First-principles data

optB86b-vdW on r2SCAN geometries run on hexagonal NbN (space group P6̄m2, no. 187), Os diffusion via vacancies, Nb-substitutional, in a pair with V_Nb, rich limits at Δμ_i = 0 or zero vacancy formation energy, whichever is reached first, without other compounds (remark: the same calculation in r2SCAN missed its lab check; diffusion in real samples may be far faster) finished: activation energy of diffusion with equilibrium vacancies, Nb-rich = 5.96 eV, activation energy of diffusion with equilibrium vacancies, N-rich = 3.29 eV
RPBE on r2SCAN geometries run on cubic OsAl (space group Pm3̄m, no. 221), Cu diffusion via vacancies, Os-substitutional, in a pair with V_Os, rich limits at Δμ_i = 0 or zero vacancy formation energy, whichever is reached first, without other compounds (remark: the same calculation in r2SCAN missed its lab check; an upper bound; diffusion in real samples may be far faster) finished: activation energy of diffusion with equilibrium vacancies, Os-rich = 3.90 eV, activation energy of diffusion with equilibrium vacancies, Al-rich = 3.17 eV
r²SCAN run on hexagonal NbSi₂ (space group P6₂22, no. 180), vacancy-mediated Nb self-diffusion, self-diffusion, rich conditions limited only by precipitation of the pure elements or spontaneous vacancies, not by secondary compounds (remark: this method missed its lab check; an upper bound; diffusion in real samples may be far faster) finished: activation energy of diffusion with equilibrium vacancies, Nb-rich = 8.69 eV, activation energy of diffusion with equilibrium vacancies, Si-rich = 7.08 eV
RPBE on r2SCAN geometries run on W (space group Pm-3n), Na migration by the vacancy mechanism, on W's site, paired with a vacancy of W (remark: the same calculation in r2SCAN missed its lab check on differences between solutes) finished: E_a for diffusion, equilibrium c_v = 5.68 eV, E_a for diffusion at constant c_v = 2.21 eV
RPBE on r2SCAN geometries run on hexagonal V₂AlC (space group P6₃/mmc, no. 194), Ti diffusion via vacancies, substitutional on the Al site, paired with V_Al (remark: the same calculation in r2SCAN missed its lab check; diffusion in real samples may be far faster) finished: activation energy for diffusion including the vacancy formation energy relative to bulk aluminum = 3.67 eV
r²SCAN run on NbC (space group Fm-3m), Ge migration by the vacancy mechanism, on C's site, paired with a vacancy of C, rich limits set by the pure elements or spontaneous vacancies, ignoring other compounds (remark: this method missed its lab check; diffusion in real samples may be far faster) finished: activation energy of diffusion with equilibrium vacancies, Nb-rich = 3.29 eV, activation energy of diffusion with equilibrium vacancies, C-rich = 3.36 eV
r²SCAN run on cubic RuTi (space group Pm3̄m, no. 221), Nb diffusion via vacancies, Ti-substitutional, in a pair with V_Ti, rich limits at Δμ_i = 0 or zero vacancy formation energy, whichever is reached first, without other compounds (remark: this method missed its lab check; diffusion in real samples may be far faster) finished: activation energy of diffusion with equilibrium vacancies, Ru-rich = 4.99 eV, activation energy of diffusion with equilibrium vacancies, Ti-rich = 6.69 eV
r²SCAN run on orthorhombic TiSi (space group Pnma, no. 62), Au diffusion via vacancies, on the Ti site, paired with a V_Ti, axes b < c < a, rich limits from the pure elements or spontaneous vacancy formation, competing phases ignored (remark: this method missed its lab check; diffusion in real samples may be far faster) finished: activation energy of diffusion with equilibrium vacancies, Ti-rich = 6.18 eV, activation energy of diffusion with equilibrium vacancies, Si-rich = 4.57 eV
RPBE on r2SCAN geometries run on hexagonal Ti₂AlC (space group P6₃/mmc, no. 194), Ir diffusion via vacancies, substitutional on the Al site, paired with V_Al (remark: the same calculation in r2SCAN missed its lab check; diffusion in real samples may be far faster) finished: activation energy for diffusion including the vacancy formation energy relative to bulk aluminum = 3.33 eV
PBEsol on r2SCAN geometries run on hexagonal MoP (space group P6̄m2, no. 187), Rh diffusion via vacancies, P-substitutional, in a pair with V_P, rich limits at Δμ_i = 0 or zero vacancy formation energy, whichever is reached first, without other compounds (remark: the same calculation in r2SCAN missed its lab check; an upper bound; diffusion in real samples may be far faster) finished: activation energy of diffusion with equilibrium vacancies, Mo-rich = 3.23 eV, activation energy of diffusion with equilibrium vacancies, P-rich = 4.75 eV
r²SCAN run on RhSi (space group Pnma), Au migration by the vacancy mechanism, on Si's site, paired with a vacancy of Si, axes b < a < c, rich limits set by the pure elements or spontaneous vacancies, ignoring other compounds (remark: this method missed its lab check; diffusion in real samples may be far faster) finished: activation energy of diffusion with equilibrium vacancies, Rh-rich = 1.62 eV, activation energy of diffusion with equilibrium vacancies, Si-rich = 3.32 eV
r²SCAN run on IrO2 (space group P42/mnm), Mn migration by the vacancy mechanism, on Ir's site, paired with a vacancy of Ir, rich limits set by the pure elements or spontaneous vacancies, ignoring other compounds (remark: this method missed its lab check; a saddle isn't fully relaxed; a lower path may be missing; diffusion in real samples may be far faster) finished: activation energy of diffusion with equilibrium vacancies, Ir-rich = 8.41 eV, activation energy of diffusion with equilibrium vacancies, O-rich = 5.56 eV
RPBE on r2SCAN geometries run on cubic Au (space group Fm3̄m, no. 225), Ag diffusion via vacancies, substitutional on the Au site, paired with V_Au (remark: the same calculation in r2SCAN missed its lab check on differences between solutes) finished: E_a for diffusion, equilibrium c_v = 0.79 eV, E_a for diffusion at constant c_v = 0.50 eV
PBEsol on r2SCAN geometries run on cubic Ni₃Si (space group Pm3̄m, no. 221), Ti diffusion via vacancies, Ni-substitutional, in a pair with V_Ni, rich limits at Δμ_i = 0 or zero vacancy formation energy, whichever is reached first, without other compounds (remark: the same calculation in r2SCAN missed its lab check; an upper bound; diffusion in real samples may be far faster) finished: activation energy of diffusion with equilibrium vacancies, Ni-rich = 2.66 eV, activation energy of diffusion with equilibrium vacancies, Si-rich = 1.95 eV
PBEsol on r2SCAN geometries run on cubic HfC (space group Fm3̄m, no. 225), Li diffusion via vacancies, Hf-substitutional, in a pair with V_Hf, rich limits at Δμ_i = 0 or zero vacancy formation energy, whichever is reached first, without other compounds (remark: the same calculation in r2SCAN missed its lab check; diffusion in real samples may be far faster) finished: activation energy of diffusion with equilibrium vacancies, Hf-rich = 10.38 eV, activation energy of diffusion with equilibrium vacancies, C-rich = 9.16 eV
optB86b-vdW on r2SCAN geometries run on trigonal W₂C (space group P3̄1m, no. 162), Re diffusion via vacancies, W-substitutional, in a pair with V_W, rich limits at Δμ_i = 0 or zero vacancy formation energy, whichever is reached first, without other compounds (remark: the same calculation in r2SCAN missed its lab check; diffusion in real samples may be far faster) finished: activation energy of diffusion with equilibrium vacancies, W-rich = 4.16 eV, activation energy of diffusion with equilibrium vacancies, C-rich = 4.08 eV
RPBE on r2SCAN geometries run on orthorhombic TiSi₂ (space group Cmcm, no. 63), Be diffusion via vacancies, replacing silicon, paired with a silicon vacancy, axes a < c < b, rich limits from the pure elements or spontaneous vacancy formation, competing compounds not considered (remark: the same calculation in r2SCAN missed its lab check; diffusion in real samples may be far faster) finished: activation energy of diffusion with equilibrium vacancies, Ti-rich = 1.25 eV, activation energy of diffusion with equilibrium vacancies, Si-rich = 1.94 eV
RPBE on r2SCAN geometries run on TiB2 (space group P6/mmm), Mn migration by the vacancy mechanism, on Ti's site, paired with a vacancy of Ti, rich limits set by the pure elements or spontaneous vacancies, ignoring other compounds (remark: the same calculation in r2SCAN missed its lab check; may not be converged with the cell's size; diffusion in real samples may be far faster) finished: activation energy of diffusion with equilibrium vacancies, Ti-rich = 9.97 eV, activation energy of diffusion with equilibrium vacancies, B-rich = 6.87 eV
r²SCAN run on tetragonal WSi₂ (space group I4/mmm, no. 139), Fe diffusion via vacancies, W-substitutional, in a pair with V_W, rich limits at Δμ_i = 0 or zero vacancy formation energy, whichever is reached first, without other compounds (remark: this method missed its lab check; may not be converged with the cell's size; an upper bound; diffusion in real samples may be far faster) finished: activation energy of diffusion with equilibrium vacancies, W-rich = 10.24 eV, activation energy of diffusion with equilibrium vacancies, Si-rich = 9.30 eV
RPBE on r2SCAN geometries run on cubic NiSi₂ (space group Fm3̄m, no. 225), Zn diffusion via vacancies, Si-substitutional, in a pair with V_Si, rich limits at Δμ_i = 0 or zero vacancy formation energy, whichever is reached first, without other compounds (remark: the same calculation in r2SCAN missed its lab check; an upper bound; diffusion in real samples may be far faster) finished: activation energy of diffusion with equilibrium vacancies, Ni-rich = 1.52 eV, activation energy of diffusion with equilibrium vacancies, Si-rich = 1.99 eV
optB86b-vdW on r2SCAN geometries run on ScAl (space group Pm-3m), In migration by the vacancy mechanism, starting from In on Sc's site and a vacancy of Sc, whose lowest pair has In moved to Al's site, rich limits set by the pure elements or spontaneous vacancies, ignoring other compounds (remark: the same calculation in r2SCAN missed its lab check; the whole cell distorts, so it may depend on the cell's size; an upper bound; diffusion in real samples may be far faster) finished: activation energy of diffusion with equilibrium vacancies, Sc-rich = 2.45 eV, activation energy of diffusion with equilibrium vacancies, Al-rich = 1.50 eV
optB86b-vdW on r2SCAN geometries run on cubic CoSi₂ (space group Fm3̄m, no. 225), Rh diffusion via vacancies, Co-substitutional, in a pair with V_Co, rich limits at Δμ_i = 0 or zero vacancy formation energy, whichever is reached first, without other compounds (remark: the same calculation in r2SCAN missed its lab check; an upper bound; diffusion in real samples may be far faster) finished: activation energy of diffusion with equilibrium vacancies, Co-rich = 4.39 eV, activation energy of diffusion with equilibrium vacancies, Si-rich = 3.04 eV
optB86b-vdW on r2SCAN geometries run on cubic ZrC (space group Fm3̄m, no. 225), Ni diffusion via vacancies, Zr-substitutional, in a pair with V_Zr, rich limits at Δμ_i = 0 or zero vacancy formation energy, whichever is reached first, without other compounds (remark: the same calculation in r2SCAN missed its lab check; a lower path may be missing; diffusion in real samples may be far faster) finished: activation energy of diffusion with equilibrium vacancies, Zr-rich = 9.52 eV, activation energy of diffusion with equilibrium vacancies, C-rich = 8.34 eV
PBEsol on r2SCAN geometries run on trigonal Ni₂Al₃ (space group P3̄m1, no. 164), Mn diffusion via vacancies, Ni-substitutional, in a pair with V_Ni, rich limits at Δμ_i = 0 or zero vacancy formation energy, whichever is reached first, without other compounds (remark: the same calculation in r2SCAN missed its lab check; the whole cell distorts, so it may depend on the cell's size; diffusion in real samples may be far faster) finished: activation energy of diffusion with equilibrium vacancies, Ni-rich = 4.35 eV, activation energy of diffusion with equilibrium vacancies, Al-rich = 2.80 eV